Computed values

## amorphous form of InGaZnO4, O atom (bonded to 4 In; 3.21 Å from the defect) at an O vacancy holding one H (charge +1; as H on metal; the missing O was bonded to 1 In and 2 Zn; nearest metals Zn at 2.0 Å, In at 2.1 Å, Zn at 2.3 Å, Ga at 2.8 Å and Ga at 3.0 Å)
r2SCAN meta-GGA results
remark: not checked against measurements; a learned potential made the glass; without the cell's charged background, about 0.2 eV higher per unit of positive charge; with the core hole its sign may differ
ΔE_B(O 1s, initial state) with respect to the pristine-film O average: 0.07 eV
O 1s binding energy shift without final-state effects, relative to the same atom in the absence of the defect: 0.07 eV

## 2×1-reconstructed Si(001) with all other surface sites terminated by Cl, reaction C2H4(g) → C2H4* (addition to dangling bonds; one C atom bonds to each site) at the two atoms of one dimer (bare Si and bare Si), 2.36 nm² cell
r2SCAN+rVV10 results
remark: not checked against measurements
reactant adsorption energy (negative if bound): -1.00 eV
energy of reaction from isolated reactants to product: -2.62 eV

## OH-terminated amorphous SiO2 (4.1 OH nm⁻²), reaction [C5H13O2Si]* + Ru(tmm)(CO)3 → [C5H13O2Si]Ru(tmm)(CO)2* + CO (Ru(tmm)(CO)3 = tricarbonyl(trimethylenemethane)ruthenium) at a full inhibitor layer of trimethoxy(propyl)silane (bound by Si(nPr)(OMe)3 + H* → SiC5H13O2* + CH4O; 2.8 per nm²), 1.45 nm² cell, gas at 10 Pa
transition-state theory on r2SCAN+rVV10 results
remark: not checked against measurements; an unconfirmed saddle; one patch of a glass that a learned potential made; the slab has a lower form; with estimated vibrations
activation energy for reaction out of the adsorbed state from the Arrhenius equation at 250 °C: 1.67 eV
lg(A/s⁻¹) for the forward reaction of the adsorbed reactant, T = 250 °C: 11.9
log10[k(250 °C)/s⁻¹] for the adsorbed precursor state reacting: -4.2
log10(k_rev/s⁻¹) at 250 °C: 9.2
log10 γ (γ = reaction probability per collision) at 250 °C: -18.5

## Ru(0001) with 4.0 Cl/nm² on the terrace, etch step *RuO2Cl + *Cl → RuO2Cl2(g) (the Ru is an adatom, and takes Cl from the terrace), 1.01 nm² cell
rev-vdW-DF2//r2SCAN+rVV10 results
remark: not checked against measurements
ΔE_rxn including desorption of the products: 5.47 eV
energy of reaction to the adsorbed products, desorption energy not included: 0.27 eV
product desorption energy: 5.20 eV

## monoclinic HfO2 [P2_1/c], In-for-Hf substitution, net spin 1 μB at charge 0 and 0 μB at charge -1
HISS results
remark: the same atoms are lower as another defect; this method missed its lab check
(0/−) thermodynamic transition level above the valence band edge: 1.06 eV
(0/−) thermodynamic transition level below the conduction band edge: 5.52 eV

## adsorbed GaCl3 on clean TiN(100), coverage 0.86 per nm², reacted: split into GaCl (on Ti) and 2 × Cl (on Ti), 2 Ga-Cl bonds opened
vdW-DF2 results
remark: the same calculation in r2SCAN+rVV10 missed its lab check; counts from the monomer, though the vapour can be largely dimers; other products may be lower
reactive adsorption energy from the gas (negative if exothermic): -3.82 eV

## reaction (Cp)* → cyclo[CCHCHCHCH]* + H* on Si-terminated C49-TiSi2(021) (axes a < c < b)
harmonic transition-state theory on RPBE//rev-vdW-DF2 results
log₁₀ of the forward rate constant k_f (s⁻¹) at 200 °C: 6.3
log₁₀ of the forward rate constant k_f (s⁻¹) at 300 °C: 7.5
log₁₀ of the forward rate constant k_f (s⁻¹) at 400 °C: 8.4
base-10 logarithm of the per-site reverse rate constant in s⁻¹ at 300 °C and unit coverages: 8.2

## bare Mo(110) slab, surface Mo atom (bonded to 10 Mo, and to 2 C and W of the adsorbate; level with the adsorbate-free surface's top heavy atom) beside the adsorbed product of the step W(CO)5* → W(CO)4* + CO* (earlier: W(CO)6 dissociates at its bond to CO), coverage 0.89 per nm²
r2SCAN ΔSCF on r2SCAN+rVV10 geometries results
remark: its lab check passed, but had no case like this; the product may have lower forms
BE(Mo 3d5/2) relative to the Fermi edge with single-line experimental calibration: 227.69 eV
Mo 3d5/2 binding energy shift relative to the substrate peak: -0.21 eV
initial-state contribution to the Mo 3d5/2 core-level shift relative to the substrate peak: -0.24 eV
final-state contribution to the Mo 3d5/2 core-level shift relative to the substrate peak: 0.03 eV